one-shot HSE06 on r2SCAN+rVV10 orbitals and geometries gives a free-standing (111) film of 6 cation layers cut from polar orthorhombic (Pca21) HfO2 (polar axis c, with 1 × (OH⁻ added on the positive face and H⁺ added on the negative face), doped with 2 Al for Hf and 1 O vacancy per 45 Å² cell, dopants in the outermost cation layer at the polarization's positive face) (remark: not checked against measurements; includes a lasting rearrangement of the host) an energy to dissolve Al from α-alumina, with the displaced host cations forming monoclinic HfO2 of 0.344 eV per Al.
PBEsol on r2SCAN+rVV10 geometries gives a slab model of the orthorhombic Pca21 ZrO2 (010) surface (free-standing, 6 cation layers) (c-polar, 2×1 surface cell (54 Å²), clean faces, 1 Al_Zr + 1 H_i, both at the outermost cation layer) (remark: not checked against measurements) a solution energy (corundum and H2O consumed, monoclinic ZrO2 formed) of -0.779 eV per Al and a ΔE_vac(doped) − ΔE_vac(undoped) with ΔE_vac taken as dopant-side face minus far face of -0.87 eV.